{"formula": "hexagonal Ga3ScY2O9", "sg": "#185", "xc": "DFT-HSE06", "calculated smallest direct gap [eV]": 4.84, "calculated band gap including spin-orbit coupling [eV]": 4.78, "ρ [g/cc]": 5.42, "decomposition energy (negative if stable) [meV atom⁻¹]": 49}
{"formula": "In5Bi3", "sg": "I4/mcm", "case": "(114) surface", "xc": "RPBE", "WF [eV]": 3.91}
{"formula": "rhombohedral Si19Te8", "sg": "#161", "case": "(10-10) facet", "xc": "DFT-r2SCAN", "remark": "perhaps lowered by a distortion", "γ_surf [J m⁻²]": 0.70}
{"formula": "V4AlC3 MAX phase", "sg": "P63/mmc", "xc": "DFT-r2SCAN", "crystal elongation from the Wulff construction": 1.21, "flatness of the equilibrium crystal habit": 1, "Wulff area fraction of the main facet family [%]": 43, "area-averaged γ of the equilibrium crystal shape (ECS) [J m⁻²]": 2.36, "formation energy of a 5-nanometer particle [eV per atom]": -0.407, "equilibrium morphology sphericity": 0.92}
{"formula": "tetragonal GaHg2CuS4", "sg": "#82", "xc": "DFT-r2SCAN", "ρ [g/cc]": 6.26, "decomposition energy (negative if stable) [meV atom⁻¹]": 17, "cohesive energy per atom [eV per atom]": 2.89}
{"formula": "orthorhombic Pd3Te2", "sg": "#63", "case": "(1 1 0) facet", "xc": "DFT-r2SCAN", "DFT-r2SCAN adsorption energy of atomic oxygen [eV]": 2.25, "adsorption energy of CO calculated with the r²SCAN functional [eV]": -0.94, "difference in adsorption energy (O minus CO) at the r2SCAN level [eV]": 3.183}
{"formula": "orthorhombic ZrGa12In8La11O48", "sg": "#22", "xc": "DFT-r2SCAN", "formation energy per atom [eV per atom]": -2.68}
{"formula": "orthorhombic Zn2RhCe", "sg": "#63", "case": "(1 1 3) facet", "xc": "DFT-r2SCAN", "γ_surf [J m⁻²]": 1.27}
{"formula": "NaSnO(AsO4)", "sg": "C2/c", "case": "(110) surface", "xc": "r²SCAN+rVV10", "γ_surf [J m⁻²]": 0.92}
{"formula": "tetragonal Pd8Fe", "sg": "#139", "case": "(4 1 1) facet", "xc": "DFT-r2SCAN", "WF [eV]": 4.87}
{"formula": "DyPt2In", "sg": "P63/mmc", "xc": "r²SCAN+rVV10", "ρ [g/cc]": 14.00, "decomposition energy (negative if stable) [meV atom⁻¹]": -23, "DOS at EF [per eV per atom]": 0.52}
{"formula": "Mn3(PO4)2", "sg": "P21/c", "xc": "DFT-HSE06", "calculated smallest direct gap [eV]": 4.88}